First-principles data

When KTlCl₂ (space group P3̄m1) (lattice parameters set to KTlBr₂ values) is calculated with DFT-PBEsol (remark: without LO-TO splitting), the highest zone-center phonon is 131 cm-1.